Simulation summary

We ran PBEsol0 on HgCd$_{2}$S$_{3}$ in #156 (ε$_{biax}$ = +2% in the (0001) plane) and found that its theoretical E$_{g}$ (direct) is 1.825 eV.
When PtTiS$_{4}$ in #10 is calculated with LDA (VWN) (remark: doubtful: the gap is so narrow that the bands may be crossed or inverted), the theoretical E$_{g}$ (direct) is 0.242 eV.
We ran vdW-DF2 on AgH4SbO4 in P2/m and found that its theoretical E$_{g}$ (direct) is 1.198 eV.
We ran PBEsol on cubic perovskite cesium tin fluoride and found that its theoretical E$_{g}$ (direct) is 1.340 eV.